Q: What does CCSD(T)//ωB97X-D3(BJ) give for electron-impact ion-pair formation from gas-phase TaH2Cl2 giving TaH2Cl⁺ and Cl⁻ (remark: not checked against measurements)?
A: The thermodynamic threshold (T = 0 K) is 9.26 eV.

Task: estimate the r2SCAN-D4//ωB97X-D3(BJ) result for the GeCl2(O2CH) + Cl⁻ channel of DEA to gaseous GeCl3(O2CH) (remark: not checked against measurements).
Answer: thermodynamic threshold (T = 0 K) 0.10 eV

Q: What does optB86b-vdW give for parallel-stacked 6-layer MoS2 with an AbA BcB AbA BcB AbA BcB sequence (sites lettered from the bottom, anions in capitals) (remark: not checked against measurements)?
A: The VBM relative to the vacuum level above is -5.513 eV and the conduction band minimum relative to the top vacuum level is -4.556 eV.

Q: What does r2SCAN+rVV10 give for Zr(NMe2)4 adsorbed on dried amorphous SiO2, with strained, exposed Si and 1.4 free OH per nm² (coverage 0.69 per nm², intact) (remark: one small patch, and a learned potential made the glass; the surface is metastable, as it has a lower form)?
A: The net Bader charge of the adsorbate is 0.01 e and the VL shift upon adsorption is -1.68 eV.

Task: estimate the PBE0-D3(BJ)//ωB97X-D3(BJ) result for the gas-phase ion-pair formation e⁻ + Hf(NMe2)(OEt) → Hf(OEt)⁺ + NMe2⁻ + e⁻ (remark: not checked against measurements).
Answer: thermodynamic threshold (T = 0 K) 9.41 eV

Task: estimate the r2SCAN meta-GGA result for the polar Pca2₁ phase of ZrO2 with 6.25 cat.% Y and compensating vacancies on 1.56% of O sites (stress-free, one quasi-random Zr30Y2O63 cell, single domain, axis 1 the long one and 3 along the polarization as counted from fluorite) (remark: not checked against measurements).
Answer: e33 -1.31 C/m2, e31 -1.51 C/m2, e32 -1.75 C/m2, e15 -0.23 C/m2 and e24 0.71 C/m2

Q: What does rev-vdW-DF2 give for an ordered monolayer of the thiol C11H24S (R-SH → RS* + ½ H2, R = undecyl) on bare Ag(111) (5.56 molecules per nm², 2 per cell) (remark: this kind of calculation missed its lab check; without the metal adatoms that real thiolates bind; such changes were mostly too negative)?
A: The coating-induced work function change is -0.94 eV.

Q: What does LAK on r2SCAN geometries give for an O atom (of a hydroxyl; neighbours In at 2.20 Å (which has 6 O), In at 2.21 Å (5 O), In at 2.36 Å (5 O); H at 0.989 Å; 0.99 Å from the defect) at interstitial H (charge -1; as a hydroxyl; nearest metals In at 2.2 Å, In at 2.4 Å, In at 2.5 Å, In at 3.0 Å and In at 3.4 Å) in a-In2O3 (remark: such values missed their lab check; a learned potential made the glass; it may ionize in a larger cell; metals trap two of the electrons, and in HSE06 such forms are almost never as stable as charge +1)?
A: The NQCC C_Q for ¹⁷O is -4.88 MHz and the electric field gradient asymmetry parameter is 0.39.

Task: estimate the optB88-vdW//r2SCAN+rVV10 result for the reaction MoO2(acac)2 → MoO(acac)2* + O* (MoO2(acac)2 = bis(acetylacetonato)dioxomolybdenum) on bare (110) face of molybdenum (1.54 nm² cell) (remark: not checked against measurements; a structure isn't fully relaxed; other bonds change too).
Answer: reaction energy with the products still adsorbed and the surface annealed, referenced to the separated reactants -6.54 eV

Q: What does transition-state theory on r2SCAN+rVV10 give for the reaction [C4H9S]* + HfCl4 → Cl* + [C4H9S]HfCl3 at a full inhibitor layer of butanethiol (bound by BuSH + OH* → C4H9S* + H2O; 3.3 per nm²), less one molecule per cell, on a-HfO2 (6.7 OH/nm²) (1.19 nm² cell, gas at 10 Pa) (remark: not checked against measurements; from a constrained structure, not a true saddle; one patch of a glass that a learned potential made; the constraint may raise the top; the separated products may be too high; with estimated vibrations)?
A: The log10(r_net / s⁻¹) per site at 150 °C, competing reactions neglected is -7.3, the log10(r_net / s⁻¹) per site at 250 °C, competing reactions neglected is -2.1 and the log10(r_net / s⁻¹) per site at 350 °C, competing reactions neglected is 1.3.

Q: What does transition-state theory on RPBE//r2SCAN+rVV10 give for the reaction AsH3(g) → AsH2* + H* (dissociative adsorption; AsH2 goes to the Ga atom and H to the Si atom) at the two atoms of one dimer (bare Si and bare Ga) on clean silicon (001) surface with a 2×1 reconstruction (2.36 nm² cell) (remark: r2SCAN+rVV10 missed its lab check on barriers; a lower path may exist)?
A: The base-10 logarithm of the per-site rate (s⁻¹, per free site) of barrier crossing from the gas at 1 Torr and 400 °C is -0.4, the base-10 logarithm of the per-site rate (s⁻¹, per free site) of barrier crossing from the gas at 1 Torr and 600 °C is 0.5, the base-10 logarithm of the per-site rate (s⁻¹, per free site) of barrier crossing from the gas at 1 Torr and 800 °C is 1.1 and the base-10 logarithm of the per-site rate (s⁻¹, per free site) of barrier crossing from the gas at 1 Torr and 1000 °C is 1.5.

Task: estimate the PBEsol on r2SCAN+rVV10 geometries result for a slab model of the orthorhombic Pca21 ZrO2 (011) surface (free-standing, 8 cation layers) (polar axis c, with 3 H2O taken up on each face per 38 Å² cell) (remark: not checked against measurements).
Answer: total energy of the corresponding bulk phase relative to the bulk m-phase (P21/c) 52.3 meV per cation